First-principles data

Ti3InN (C2/m); r²SCAN (remark: metallic, and in good metals electrons carry most of the heat); bulk over shear modulus: 2.01; longitudinal sound speed: 6.25 km/s; transverse sound speed: 3.42 km/s; mean sound speed: 3.82 km/s; Debye temperature: 461 K; minimum lattice thermal conductivity: 1.2 W/(m K)